[PBEsol on HSE06 geometries] β-Si3N4, interstitial C, charge 0, spin 1, about Cs symmetry, nucleus: Si with 3 N at 1.72 to 1.73 Å and 1 C at 1.86 Å, 2.55 Å from the atom with the most spin, mean of 2 alike (remark: the isotropic part lacks core polarization): isotropic HFCC of ²⁹Si = -82.8 MHz, ²⁹Si anisotropic HFCC A_aniso (A∥ = A_iso + 2A_aniso) = -4.92 MHz
[PBEsol on HSE06 geometries] 4H-SiC, interstitial H paired with a P-for-C substitution, 4H polytype, charge +1, spin 1/2, on the hexagonal site of C, about Cs symmetry, nucleus: Si with 4 C at 1.87 to 1.89 Å, 4.08 Å from the atom with the most spin, mean of 2 alike (remark: this charge is never the stable one; the isotropic part lacks core polarization): isotropic HFCC of ²⁹Si = -16.8 MHz, ²⁹Si anisotropic HFCC A_aniso (A∥ = A_iso + 2A_aniso) = -1.55 MHz
[PBEsol on HSE06 geometries] diamond cubic Si, interstitial F paired with an Au substitutional, charge 0, spin 1, about Cs symmetry, nucleus: Si with 4 Si at 2.34 to 2.36 Å, 3.74 Å from the atom with the most spin (remark: the ground state is unsure; the isotropic part lacks core polarization): isotropic HFCC of ²⁹Si = -14.4 MHz, ²⁹Si anisotropic HFCC A_aniso (A∥ = A_iso + 2A_aniso) = -2.46 MHz
[DD-PBE0 on HSE06 geometries] hafnon (HfSiO4), Si vacancy paired with an O vacancy, charge -3, spin 1/2, about Cs symmetry, nucleus: Si with 4 O at 1.63 Å, 2.93 Å from the atom with the most spin (remark: the isotropic part lacks core polarization): isotropic HFCC of ²⁹Si = -47.4 MHz, ²⁹Si anisotropic HFCC A_aniso (A∥ = A_iso + 2A_aniso) = -0.88 MHz
[r2SCAN on HSE06 geometries] α-quartz SiO2 (space group P3221), Sn on Si's site next to interstitial F, charge 0, spin 1/2, about C1 symmetry, nucleus: Si with 4 O at 1.59 to 1.68 Å, 1.68 Å from the atom with the most spin (remark: HSE06, which gave the structure, may spread the hole too far; the isotropic part lacks core polarization): isotropic HFCC of ²⁹Si = 24.9 MHz, ²⁹Si anisotropic HFCC A_aniso (A∥ = A_iso + 2A_aniso) = -0.53 MHz
[HSE06] Si2N2O (space group Cmc21), Cu-for-Si substitution, charge +1, spin 2, about C1 symmetry, nucleus: Si with 1 O at 1.61 Å and 3 N at 1.71 to 1.74 Å, 3.19 Å from the atom with the most spin (remark: the isotropic part lacks core polarization): isotropic HFCC of ²⁹Si = 8.04 MHz, ²⁹Si anisotropic HFCC A_aniso (A∥ = A_iso + 2A_aniso) = 0.12 MHz